First-principles data

formula & system & theory & remark & s-channel spin population in the atom's projector augmented-wave sphere [electrons] & on-site p spin magnetisation within the PAW radius [electrons] \\
\hline
amorphous InGaZnO4 of low density (5.24 g/cm³) & O atom (neighbours Zn at 1.89 Å (which has 4 O), Zn at 2.02 Å (4 O), In at 2.15 Å (5 O), In at 2.17 Å (6 O); 2.45 Å from the defect) at interstitial H (charge 0; as H on metal; nearest metals Zn at 1.7 Å, Zn at 2.3 Å, Zn at 2.9 Å, Ga at 3.1 Å and In at 3.4 Å) & LAK on r2SCAN geometries & a learned potential made the glass; this form is never the stable one in HSE06 & 0.006 & 0.070 \\